{"formula": "BaSr2Mn2Si4O14", "sg": "C2, No. 5", "case": "neutral Si vacancy defect (site 2 of 2), 46 atoms per supercell", "xc": "HSE06", "remark": "doubtful", "average nearest-neighbor outward relaxation at the defect site [Å]": 0.314, "maximum displacement of a host atom from its unrelaxed position [Å]": 0.475}
{"formula": "Ca2Cu3Ge", "sg": "P63/mmc", "case": "Si substituting for Ge, 1 in 6", "xc": "HSE06", "density of states within about 0.4 eV of the Fermi energy [states/eV per atom]": 0.336}
{"formula": "Hf3Co2NiSi3", "sg": "P3m1", "case": "(11-20) surface, 5.9 Å film", "xc": "BEEF-vdW", "density of states within about 0.2 eV of the Fermi energy [states/eV per atom]": 0.890}
{"formula": "TiTaGe", "sg": "P31m, No. 157", "xc": "r2SCAN+SOC", "density of states within about 0.4 eV of the Fermi energy [states/eV per atom]": 0.730}
{"formula": "NbW6Mo5", "sg": "Immm", "case": "(001) surface, 20.1 Å film", "xc": "LDA", "vacuum work function [eV]": 4.60}
{"formula": "RbK3Au2Sb2", "sg": "Pm, No. 6", "case": "neutral Sb vacancy defect (10-fold site), 32 atoms per supercell", "xc": "PBEsol", "remark": "doubtful: the moment doesn't fit the electron count, so bands are partly filled on this k-mesh", "calculated widest gap in the density of states around EF [eV]": 0.765, "calculated energy of the lowest unoccupied state relative to the highest occupied state [eV]": 0.000}
{"formula": "Nb5Si3", "sg": "I4/mcm, No. 140", "xc": "r2SCAN", "a [Å]": 6.586, "cell length c [Å]": 11.88, "experiment": "a = 6.571, c = 11.889 Å (α, Cr5B3 type)"}
{"formula": "Nb2Pd", "sg": "Fmmm, No. 69", "case": "W dopant on a Nb site, 1/18 substitution", "xc": "r2SCAN", "energy of substitution [eV]": 0.40}
{"formula": "GaSnTe", "sg": "R-3m, No. 166", "case": "nanosheet, 1 ML", "xc": "vdW-DF3-opt1", "calculated bandgap energy [eV]": 0.00}
{"formula": "GaAl5P5As", "sg": "P3m1, No. 156", "case": "Ge dopant on an Al site (site 4 of 5), 1/20 substitution", "xc": "LDA", "remark": "doubtful: the moment doesn't fit the electron count, so bands are partly filled on this k-mesh", "calculated widest gap in the density of states around EF [eV]": 0.420, "calculated energy of the lowest unoccupied state relative to the highest occupied state [eV]": 0.000}
{"formula": "BaCu2Al3", "sg": "Cmcm", "case": "neutral Cu vacancy, 24-atom cell", "xc": "r2SCAN", "density of states within about 0.4 eV of the Fermi energy [states/eV per atom]": 0.309}
{"formula": "Sc3BiTe2", "case": "(001)-oriented film, slab thickness of about 12 Å, indexed in the ordered cell, Te atoms nearest the surface replaced with S", "xc": "HSE06", "calculated bandgap energy [eV]": 0.00}
{"formula": "InCuSb", "sg": "F-43m, No. 216", "xc": "BEEF-vdW", "calculated bandgap energy [eV]": 0.00}
{"formula": "Y5PdTe4(1 0 0)", "sg": "I4/m, No. 87", "case": "9.5 Å thick", "xc": "r2SCAN", "vacuum work function [eV]": 2.96}
{"formula": "GeSi5", "sg": "R32, No. 155", "xc": "LDA", "formation energy per atom [eV atom⁻¹]": 0.02}
{"formula": "Ge4C(1 1 0)", "sg": "C2/m, No. 12", "case": "7.2 Å thick", "xc": "HSE06", "remark": "doubtful: it includes the strain energy of another functional's geometry", "surface formation energy [J m⁻²]": 1.03}